{"compound": "densified amorphous SiO2", "system": "reaction Si-O + NH3 → Si-NH2 + H-O of one molecule with one Si-O bond, at one 1.65 Å bond picked for a low transition state, with the attacked Si bonded to 4 O, and the leaving O to 2 Si at an angle of 123° to the bond, in the product", "method": "r2SCAN+rVV10", "remark": "the glass is a bond-switching model", "net charge on the attacked Si by Bader partitioning [e]": 3.23, "QTAIM charge of the leaving O atom [e]": -1.51, "q_Bader(N of the molecule) [e]": -1.62, "partial charge (Bader) on the transferred H [e]": 0.68}
{"compound": "Si(110), with one H on each top Si atom", "system": "etch step (*Si)(*SiH)2Si(OH) + H2O(g) + NH3(g) → (*SiH)2Si(OH)2 + *SiH + NH3(g) (H2O breaking the Si-Si back bond, with NH3 as the proton's relay), 1.25 nm² cell", "method": "HSE06-D3(BJ)//r2SCAN+rVV10 with a ωB97M-V cluster correction", "remark": "not checked against measurements", "total binding energy of the two coadsorbed reactants relative to the free molecules and surface (negative if bound) [eV]": -0.81, "reaction energy ΔEr (free reactants → free products) [eV]": -0.54, "relative energy of the adsorbed product state (separated reactants = 0) [eV]": -0.71, "desorption energy of the gas-phase product [eV]": 0.17}
{"compound": "the gas-phase protolysis WF6 + CH3C(O)OH → W(CH3C(O)O)F5 + HF", "method": "ωB97M-V//ωB97X-D3(BJ)", "remark": "this method missed its lab check on transition metals' reaction enthalpies", "reaction enthalpy ΔHr (298 K) [kJ/mol]": 41.7, "reaction Gibbs free energy (T = 100 °C, p = 1 bar) [kJ/mol]": 43.7, "reaction Gibbs free energy (T = 200 °C, p = 1 bar) [kJ/mol]": 44.6, "reaction Gibbs free energy (T = 300 °C, p = 1 bar) [kJ/mol]": 45.4, "reaction Gibbs free energy (T = 400 °C, p = 1 bar) [kJ/mol]": 46.2}
{"compound": "hydroxylated monoclinic HfO2(001), with 7.6 bridging OH per nm²", "system": "band of the antisymmetric Hf-O stretch of OH bonded to two Hf (4 modes per cell) at the reacting site after the step O-H* + MoO2Cl2 → O-MoO2Cl* + HCl, 1.1 nm² cell", "method": "r2SCAN+rVV10", "remark": "the product may have lower forms", "mean length of the bonds involved in the stretch [Å]": 2.115, "Cartesian force constant of the bonded pair projected onto the bond axis [eV/Å²]": 6.3}
{"compound": "β-Ga2O3", "system": "carbon-lithium pair (C_O–Li_Ga), charge +2, at a 6-fold site of Ga, 3-fold site of O and a 4-fold site of O, C1 symmetry, local vibrational mode: the 3rd highest of 3", "method": "r²SCAN", "remark": "its lab check passed, but had no case like this; the structure may be metastable in r2SCAN; may lie within the host's longitudinal optical band", "harmonic frequency [cm^-1]": 828, "vibrational frequency in the harmonic approximation with the defect's C labelled as ¹³C rather than ¹²C [cm^-1]": 823}
{"compound": "Al-P hydrolysis step in acidic wet etching of AlP (modeled by the Al(OH)2(H2O)-PH2 cluster) with aqueous H3O⁺", "system": "hydrolysis reaction, 3 additional explicit waters, etchant concentration 1 mol/L", "method": "ωB97M-V/SMD//B3LYP-D4", "remark": "this method missed its lab check; the metal has fewer neighbors than in many solids, so may react far more easily than its film; the metal may hold too few waters; ωB97M-V's barriers on metals are below measured ones", "Gibbs free energy barrier at 25 °C (largest rise from the reactants or any preceding minimum) [kJ/mol]": 40.9, "log10(k_Eyring/s⁻¹) per bond at 25 °C with 1 mol/L etchant": 5.6}
{"compound": "amorphous 2:1:2 indium-gallium-zinc oxide", "system": "O atom (bonded to 2 In and 1 Zn; 3.06 Å from the defect) at an O vacancy (charge +2; the missing O was bonded to 2 In, 1 Ga and 1 Zn; nearest metals Ga at 1.6 Å, Zn at 1.9 Å, In at 2.5 Å, In at 2.7 Å and In at 3.3 Å)", "method": "HSE06 on r2SCAN geometries", "remark": "such values missed their lab check; a learned potential made the glass; includes a lasting rearrangement of the glass", "electric quadrupole coupling constant C_Q of the O-17 nucleus [MHz]": 5.49}
{"compound": "HfO2:La,P (3.12 and 3.12 cat%, respectively) in the monoclinic P21/c phase", "system": "relaxed lattice parameters and positions (zero stress), one Hf30LaPO64 SQS, no configurational averaging", "method": "LDA", "⟨ε^S⟩, static relative permittivity": 17.6, "lowest principal static dielectric constant at constant strain": 14.9, "intermediate principal static dielectric constant at constant strain": 18.1, "maximum principal static dielectric constant, strain-clamped": 19.9}
{"compound": "Al", "space_group": "Fm-3m", "system": "bound vacancy–iodine pair, I coordinated by 12 Al, vacancy formation energy included, I from HI releasing H2", "method": "PBEsol on rescaled r2SCAN geometries", "remark": "not checked against measurements", "solution energy without ZPE correction [eV]": 2.43, "solution energy including r2SCAN zero-point energy [eV]": 2.44}
{"compound": "ZrSiO4", "space_group": "I41/amd", "system": "yttrium-hydrogen pair (Y_Zr–H_i), charge -1, spin 1/2, about C1 symmetry, nucleus: Si with 4 O at 1.59 to 1.68 Å, 3.9 Å from the atom with the most spin", "method": "r2SCAN on HSE06 geometries", "remark": "this charge is never the stable one", "spin density integrated over the atom's Voronoi cell [electrons]": 0.001}
{"compound": "layered hexagonal (held flat) Al0.75Sc0.25N with Hf on 6.25% of the cation sites and compensating vacancies on 2.08% of the cation sites", "system": "clamped to the wurtzite phase's (0001) plane at -1% biaxial strain, one quasi-random Al32Sc12Hf3N48 cell", "method": "HSE06 on r2SCAN+rVV10 geometries", "remark": "not checked against measurements", "total energy difference with respect to the wurtzite-phase film [meV per formula unit]": 253.4}
{"compound": "ordered Sc0.125Al0.875N", "space_group": "Cm", "system": "iridium at the scandium position (Ir_Sc), ordered alloy", "method": "r2SCAN with HSE06 band edges", "no-phonon line energy for hole trapping by the defect in charge state 0 [eV]": 2.72, "dFC (hole capture, initial charge state 0) [eV]": 0.56, "mean phonon energy ħω for hole capture at q = 0 [meV]": 83, "Huang–Rhys factor (lower bound) for hole capture in the 0 charge state": 6.8, "classical energy barrier for hole capture by multiphonon emission at charge 0 [eV]": 2.10, "emission FWHM at 300 K for hole capture in charge state 0 [eV]": 0.53}